DFT results

Calculations on Cu₃Sn [No. 194] (+1.5% [11̄00]/[112̄0] shear strain) with PET-OMAD-S (machine-learned potential) yield a softest optical mode frequency at q = 0 (negative if unstable) of 91.12 cm^-1. With HSE06, we obtain for YZn₂Ga₂ [No. 139] a theoretical energy band gap of 0.0 eV. Calculations on BaSr3Zn2 [P4mm] (+2% uniaxial strain along [001], other dimensions held) with r²SCAN+SOC yield a density of states N(E) averaged over approximately E_F ± 0.2 eV of 0.825 states/eV per atom, an E(ε) − E(0) of 1.655 meV per atom and a σ_uniaxial (tensile > 0) of 0.641 GPa. With r²SCAN0, we obtain for Rb2PdF3Br [Amm2] a theoretical energy band gap of 4.1 eV. With N12, we obtain for copper(I) tetracyanoborate [No. 215] (+1.2% biaxial strain parallel to (111)) a softest optical mode frequency at q = 0 (negative if unstable) of 100.0 cm^-1, an average high-frequency dielectric constant of 2.925, a zero-frequency electronic refractive index (directional average) of 1.710 and a signed birefringence (n_ε − n_ω) of -0.009. With PBEsol, we obtain for BaIrAs₂ [No. 166] a bulk resistivity × MFP, directional mean of 16.90 10⁻¹⁶ Ω m², a resistivity–mean free path product in the basal plane of 14.08 10⁻¹⁶ Ω m², a ρλ figure of merit for c-axis transport of 28.15 10⁻¹⁶ Ω m², a Hill-averaged Poisson ratio of 0.287, a longitudinal sound velocity v_l (polycrystalline) of 4.025 km/s and a polycrystalline shear wave velocity of 2.202 km/s. With PBEsol, we obtain for magnesium boronitride [No. 194] (+1% biaxial strain parallel to (112̄0)) (remark: without LO-TO splitting) a highest phonon wavenumber at q = 0 (without LO–TO splitting) of 1801 cm^-1. Calculations on Pb₂Zn₄S₅Se [No. 160] with PBEsol (remark: without LO-TO splitting) yield a highest phonon wavenumber at q = 0 (without LO–TO splitting) of 325 cm^-1. With LDA, we obtain for chalcopyrite CuBSe₂ [No. 122] a volume of 16 Å^3/atom. Calculations on Ba2AgAs [R-3m] (on the lattice of Ba2AgP) with B1WC yield a theoretical smallest valence-to-conduction band gap at the same k-point of 1.273 eV. With r²SCAN+D3(BJ), we obtain for Mg3ZnSe4 [R-3m] a CBM effective mass of 0.28 m_e. With PBEsol+DMFT, we obtain for magnesium titanium trioxide [No. 161] (at the lattice parameters of MgSnO₃) a maximum dynamically screened moment of a d shell in the paramagnetic state of 0.019 μ_B and a highest instantaneous on-site magnetic moment of the d electrons of 1.169 μ_B.